DFT results

Calculations on Li7VAs4 [C2/c] with PBE (remark: doubtful: it includes the strain energy of another functional's geometry) yield a ΔE_f of -0.66 eV/atom.